Sn(AsO4)F (space group Pnma) by r2SCAN -> effective electron mass in the b direction 0.31 mₑ, electron effective mass m_e* along the c direction 0.43 mₑ, electron effective mass along a 0.44 mₑ
HfZrSnN (space group No. 187) by r2SCAN -> V/N 17.0 Å^3/atom
Ca2YbAsCl3 (space group No. 123) by r2SCAN+rVV10 -> EFG V_zz (Ca) -5.06 ×10²¹ V/m², Ca-site field-gradient asymmetry parameter 0.00, absolute value of the nuclear quadrupole coupling constant of calcium 4.99 MHz, position of the highest-frequency peak in the calcium NQR spectrum 1.07 MHz, EFG V_zz (As) -0.167 ×10²¹ V/m², As-site field-gradient asymmetry parameter 0.00
CoSnBr6 (space group No. 15) by r2SCAN+U+rVV10 -> average Bader volume of Co 11.5 Å3, average Bader volume of Sn 14.6 Å3, average Bader volume of Br 34.0 Å3